When FeIr₂Sb₂ (P-6m2) is calculated with GGA-PBE, the magnetization M is 0.37 μB/atom.
We ran DD-RSH-CAM with spin-orbit coupling on Ag₂AcBS₄ (I-42m) and found that its calculated Eg is 1.85 eV.
We ran r²SCAN on YB2C (Pbam) and found that its cell volume per atom is 10.8 Å3/atom.
We ran GGA-PBE on Yb₃SbN (Pm-3m) and found that its formation energy is -1.07 eV/atom.